First-principles data

| crystal | space group | case | theory | elastic strain energy [meV/atom] | avg. in-plane stress (+ = tension) [GPa] |
|---|---|---|---|---|---|
| CsCl-type AgZn | - | -2.25% biaxial strain in the (001) plane | PET-OMat-S (machine-learned potential) | 0.336 | -0.041 |
| HfZr2TiO8 | P-42m | -1.5% biaxial strain in the (001) plane | GGA-PBE | 6.402 | -6.034 |